HSE06 with spin-orbit coupling run on TaP (space group I41md) finished: magnitude of the HSE06 energy of the closest Weyl/Dirac node relative to the Fermi level = 0.04 eV, momentum-space separation Δk of the Weyl nodes nearest the Fermi energy from HSE06 = 0.041 Å⁻¹, HSE06 minimum energy gap on a sphere centered on the Weyl/Dirac point nearest E_F = 0.023 eV, log₁₀ of the HSE06 free-electron density n (cm⁻³) at 300 K = 19.6